DFT results

## AlB₂P₂As (I4̄m2, tetragonal)
DFT (PBEsol) results
remark: doubtful
average electron effective mass: 0.38 m_e

## Pd₂Au₂Zn (I4/mmm, tetragonal)
PET-OMAD-S (machine-learned potential) results
C44: 68.22 GPa
VRH Poisson's ratio: 0.379
longitudinal sound speed in the polycrystalline material: 3.910 km s⁻¹
shear sound speed (polycrystalline): 1.728 km s⁻¹
Debye temperature Θ_D from the average sound velocity: 234.7 K

## CuGePS (R3m, rhombohedral)
SevenNet-0 (machine-learned potential) results
softest optical mode frequency at q = 0 (negative if unstable): 60.76 1/cm

## CaSrSeTe (R3m, rhombohedral)
SCAN results
harmonic mean of the directional hole effective masses: 0.420 m_e